Task: estimate the LDA result for boron at the silicon position in Ba₃SiO₅ (tribarium silicate) (space group I4/mcm) (1 in 8).
Answer: theoretical largest energy gap near the Fermi level 3.562 eV and theoretical E_LUMO − E_HOMO 0.000 eV

Task: estimate the r2SCAN result for a neutral phosphorus-on-gallium antisite (site 2 of 5) in ordered In₀.₃₇₅Ga₀.₆₂₅P (space group Cm) (48-atom cell).
Answer: theoretical largest energy gap near the Fermi level 0.209 eV and theoretical E_LUMO − E_HOMO 0.209 eV

Task: estimate the GW (G0W0 from HSE06) result for arsenic at the indium position in monoclinic indium germanate (1 in 6).
Answer: theoretical largest energy gap near the Fermi level 4.195 eV and theoretical E_LUMO − E_HOMO 4.195 eV
In the lab, undoped In2Ge2O7 (C2/m) shows a band gap of 4.43 eV.

Task: estimate the PBEsol result for CsFeS₂O₈ (space group P-3) (remark: not the ground state).
Answer: theoretical largest energy gap near the Fermi level 2.729 eV and theoretical E_LUMO − E_HOMO 1.078 eV

Task: estimate the HISS result for a neutral interstitial copper atom in YSc₂AlO₆ (space group R3) (40-atom cell).
Answer: theoretical largest energy gap near the Fermi level 3.308 eV, theoretical E_LUMO − E_HOMO 1.775 eV, total spin moment per cell 1 μB and max. atomic spin moment ms 0.274 μB

Task: estimate the HSE06 result for antimony at the bismuth position in Cs₂InBiI₆ (space group R-3) (1 in 4).
Answer: theoretical largest energy gap near the Fermi level 1.240 eV and theoretical E_LUMO − E_HOMO 1.240 eV

Q: What does HSE06 give for gallium at the titanium position in LiNbO3-type magnesium titanate (space group R3c) (1 in 8)?
A: The theoretical largest energy gap near the Fermi level is 4.416 eV, the theoretical E_LUMO − E_HOMO is 0.000 eV, the total spin moment per cell is 1 μB and the max. atomic spin moment ms is 0.226 μB.
Experiment gives undoped MgTiO3 (R-3) a band gap of 3.7 eV (298 K).

Q: What does r2SCAN+D3(BJ) give for In8Te3Se3S2 (space group Pm)?
A: The theoretical largest energy gap near the Fermi level is 0.829 eV and the theoretical E_LUMO − E_HOMO is 0.829 eV.

Q: What does GAM give for bismuth at the strontium position (8-fold site) in Sr₂GeO₄ (strontium orthogermanate) (space group P2₁/c) (1 in 8)?
A: The theoretical largest energy gap near the Fermi level is 2.489 eV and the theoretical E_LUMO − E_HOMO is 0.639 eV.

Task: estimate the r2SCAN result for iodine at the sulfur position in cubic cadmium sulfide (space group F-43m) (3.7% I).
Answer: theoretical largest energy gap near the Fermi level 1.504 eV and theoretical E_LUMO − E_HOMO 0.000 eV
In the lab, undoped CdS (sphalerite, F-43m) shows a band gap of 2.42 eV (298 K).

Task: estimate the HSE06 result for gallium at the germanium position in pyrite-type GeN₂ (1 in 8).
Answer: theoretical largest energy gap near the Fermi level 3.536 eV and theoretical E_LUMO − E_HOMO 0.000 eV

Q: What does TM give for Te substituting for P (site 2 of 4) in InAl5P4Sb2 (space group P1) (1 in 12)?
A: The theoretical largest energy gap near the Fermi level is 0.671 eV and the theoretical E_LUMO − E_HOMO is 0.000 eV.

Q: What does r2SCAN+D4 give for Ga₆AlAsSb₆ (space group Imm2)?
A: The theoretical largest energy gap near the Fermi level is 0.595 eV and the theoretical E_LUMO − E_HOMO is 0.595 eV.

Q: What does DD-RSH-CAM give for neutral interstitial sulfur in BeCdSSe (space group P3m1) (36-atom cell)?
A: The theoretical largest energy gap near the Fermi level is 2.530 eV and the theoretical E_LUMO − E_HOMO is 2.530 eV.

Task: estimate the MS-B86bl result for a neutral selenium-on-tellurium antisite in a sheet of ordered ZrSe₁.₅Te₀.₅ (36-atom cell).
Answer: theoretical largest energy gap near the Fermi level 0.339 eV and theoretical E_LUMO − E_HOMO 0.339 eV

Task: estimate the r2SCAN+D3(BJ)-ATM result for a neutral vacancy on the tellurium sublattice in TeOSe (space group P2₁/m) (24-atom cell).
Answer: theoretical largest energy gap near the Fermi level 0.927 eV and theoretical E_LUMO − E_HOMO 0.927 eV